Au1 Cs3 I2 (space group I4/mmm) was studied in PBEsol, where its lowest optical phonon at the zone centre (negative if imaginary) equals 14.30 cm⁻¹, its mean electronic relative permittivity equals 3.138, its long-wavelength refractive index (mean over directions) equals 1.771 and its birefringence (extraordinary less ordinary index) equals -0.001.

Within r²SCAN, Al2 C1 N1 O1 Sc1 (space group R3̄m) (+3% strain along [112̄0], no Poisson relaxation) is found to have a lowest optical phonon at the zone centre (negative if imaginary) of 114.5 cm⁻¹.

Within r²SCAN, ordered In₂S₂Te₀.₅Se₀.₅ (space group Imm2) is found to have a lowest optical phonon at the zone centre (negative if imaginary) of 35.75 cm⁻¹, a mean electronic relative permittivity of 4.966 and a long-wavelength refractive index (mean over directions) of 2.228.

ordered In₀.₂₅Al₀.₇₅P₀.₅Sb₀.₂₅As₀.₂₅ (space group Amm2) (at 6 GPa) was studied in r²SCAN, where its lowest optical phonon at the zone centre (negative if imaginary) equals 13.28 cm⁻¹.

Pb4PtS4Se (space group R-3m) was studied in PBEsol, where its lowest optical phonon at the zone centre (negative if imaginary) equals 33.01 cm⁻¹.

Cu1 Mg1 Sc1 (space group Cmcm) was studied in PBEsol, where its lowest optical phonon at the zone centre (negative if imaginary) equals 30.25 cm⁻¹.

Within HSE06, VNb2Mn3 (space group P4/mmm) (on the lattice of TaNb2Mn3) is found to have a lowest optical phonon at the zone centre (negative if imaginary) of 111.8 cm⁻¹.

Within r²SCAN, As2 Be1 Cs4 (space group R3̄m) is found to have a lowest optical phonon at the zone centre (negative if imaginary) of 31.84 cm⁻¹, a mean lattice thermal conductivity at 300 K of 0.524 W/(m K), a lattice thermal conductivity across the c axis at 300 K of 0.536 W/(m K), a lattice thermal conductivity along the c axis at 300 K of 0.499 W/(m K) and a mean lattice thermal conductivity at 300 K with a single isotope of each element of 0.524 W/(m K).

Within HSE12s, rhombohedral antimony (space group R3̄m) is found to have a lowest optical phonon at the zone centre (negative if imaginary) of 130.1 cm⁻¹.

Zn4S2SeTe (space group I-42m) was studied in LDA, where its lowest optical phonon at the zone centre (negative if imaginary) equals 74.88 cm⁻¹.

Within PBEsol, Nb2 Ni1 (space group I4/mcm) is found to have a lowest optical phonon at the zone centre (negative if imaginary) of 94.35 cm⁻¹.

Within PBEsol, cubic tungsten trioxide ((111) plane strained biaxially by +1.2%) is found to have a lowest optical phonon at the zone centre (negative if imaginary) of -271.8 cm⁻¹.

Br2 Cl4 Pd1 Se2 (space group P1̄) (at 6 GPa) was studied in rVV10 (remark: doubtful: the cells may differ in a second way, such as a distortion that only some of them made, so their differences needn't come from the stated change), where its lowest optical phonon at the zone centre (negative if imaginary) equals 46.61 cm⁻¹.

ordered Ge₀.₅Si₀.₅C (space group P4̄m2) was studied in r²SCAN, where its lowest optical phonon at the zone centre (negative if imaginary) equals 296.3 cm⁻¹, its mean lattice thermal conductivity at 300 K equals 234.2 W/(m K), its lattice thermal conductivity across the c axis at 300 K equals 253.9 W/(m K), its lattice thermal conductivity along the c axis at 300 K equals 194.9 W/(m K) and its mean lattice thermal conductivity at 300 K with a single isotope of each element equals 357.5 W/(m K).

Within PET-MAD-S 1.6+D3(BJ) (machine-learned potential), InTe (indium monotelluride) (space group R3m) ((0001) in-plane biaxial strain of -4.5%, no out-of-plane cell relaxation) is found to have a lowest optical phonon at the zone centre (negative if imaginary) of 34.32 cm⁻¹.

Within r²SCAN+D3(BJ), Br3 H3 S3 Ti1 Zr2 (space group Cm) is found to have a lowest optical phonon at the zone centre (negative if imaginary) of 127.7 cm⁻¹.